DFT results

At the DFT-r2SCAN level, the point defect Bi_Ge (site 1 of 7) in Sn5Ge7 (space group P3m1) (1/21 substitution) shows a lattice constant a of 4.304 Å, a lattice constant c of 21.27 Å, a mean distance from the doped site to its 4 nearest neighbours of 2.832 Å and a change in volume per atom of 2.090 %.
According to DFT-r2SCAN, the (001) surface of Ba3CaMg (space group Cmcm) (9.3 Å film) has a surface energy of 0.35 J/m2.
According to LAK, In6P2As3Sb (space group Pmm2) has a hole mass (harmonic mean over directions) of 0.117 m_e.
According to rev-vdW-DF2, CaPt2In (10-10) (space group P63/mmc) (11.8 Å thick layer) has a density of states within about 0.2 eV of the Fermi level of 0.401 states/eV per atom.
At the DFT-PBEsol level, AuAsO4 (space group C2/c) (remark: doubtful: it relaxed to a cell whose proportions differ from the given one's by over 8%) shows a volume of 15.7 Å³/atom.
According to DFT-HSE06, Au substituting for Co in Mn2CoAl (space group F-43m) (1 in 8) (remark: doubtful: the moment doesn't fit the electron count, so bands are partly filled on this k-mesh) has a calculated gap between filled and empty levels of 0.000 eV, a net spin moment of the cell of 66.75 μB and a largest spin moment on one atom of 3.858 μB.
According to r2SCAN0, Zn substituting for Mn in La3MnAlS7 (space group P63) (1 in 4) (remark: not the ground state) has a calculated widest gap near the Fermi level of 3.922 eV, a calculated gap between filled and empty levels of 3.922 eV, a net spin moment of the cell of 15 μB and a largest spin moment on one atom of 4.557 μB.
According to rev-vdW-DF2, Tl2O (space group R-3m) has a hole mass (harmonic mean over directions) of 0.177 m_e.
At the DFT-HSE06 level, the point defect Al_i (q = 0) in ScAl4N5 (space group I-4m2) (periodic cell with 50 atoms) shows a largest shift of a host atom of 1.231 Å.
According to TM, LaPd (space group P21/m) has a volume of 25.0 Å³/atom.
At the TASK level, the point defect Mn_Cd in MgCdHgTe3 (space group P-4m2) (1/4 substitution) shows a net spin moment of the cell of 4.998 μB and a largest spin moment on one atom of 4.526 μB.
At the r2SCAN+rVV10 level, Hf8FeCoZn2 (space group I4/mmm) shows a density of states within about 0.4 eV of the Fermi level of 0.668 states/eV per atom, a spin polarisation near the Fermi level of -11.50 % and a largest spin moment on one atom of 1.298 μB.
According to DFT-HSE06, LaCoPoO6 (11-20) (space group P312) (10.4 Å thick layer) has an electron affinity of 5.48 eV.
At the DFT-HSE06 level, the point defect V_As (q = 0) (next to 3 Al and 1 Ga) in GaAl3PAs3 (space group P3m1) (periodic cell with 32 atoms) shows a calculated gap between filled and empty levels of 0.000 eV.
According to DFT-PBEsol, Sn5STe4 (11-20) (space group R-3m) (6.6 Å thick layer) has a surface energy of 0.42 J/m2.
At the DFT-PBEsol level, the point defect V_Cu (q = 0) (5-fold site) in Ca2Cu3NiAs4 (space group P-4m2) (periodic cell with 30 atoms) shows a density of states within about 0.4 eV of the Fermi level of 0.414 states/eV per atom.
At the r2SCAN+D3(BJ) level, a neutral Cd-on-Zn antisite in Zn2CdTe3 (space group Cmc21) (36-atom cell, from the pure elements) (remark: doubtful: it includes the strain energy of another functional's geometry) shows a defect formation energy of 0.03 eV.
At the MVS level, the point defect Ag_Ge in Fe3Ge (space group Pm-3m) (x_Ag = 25%) shows a density of states within about 0.4 eV of the Fermi level of 0.626 states/eV per atom, a spin polarisation near the Fermi level of -49.66 %, a net spin moment of the cell of 31.39 μB and a largest spin moment on one atom of 2.720 μB.
According to MACE-MPA-0 (machine-learned potential), Pb2VO4 (space group I4/mmm) has a volume of 14.3 Å³/atom.
According to DFT-r2SCAN, Ti3WCo2 (101) (space group P4/mmm) (11.5 Å thick layer) has a work function of 4.07 eV.
At the MACE-MPA-0+D3(BJ) (machine-learned potential) level, the point defect V_Bi (q = 0) in demicheleite-(Cl) (BiSCl) (space group Pnma) (vs. pure elements, 24 atoms/cell) (remark: doubtful: it relaxed to a cell whose proportions differ from the given one's by over 8%) shows a defect formation energy of 2.98 eV.
According to DFT-PBEsol, Cs substituting for Ba in BaNiO3 (space group P63mc) (1 in 6) has a substitution energy of 4.46 eV.
According to DFT-HSE06, the point defect N_i (q = 0) in Ni2AgAl3 (space group P4/mmm) (periodic cell with 24 atoms) has a density of states within about 0.4 eV of the Fermi level of 0.287 states/eV per atom.
At the DFT-PBEsol level, Y4SiAs2Se (space group I-4m2) (remark: without LO-TO splitting) shows a top optical phonon of 278 cm-1.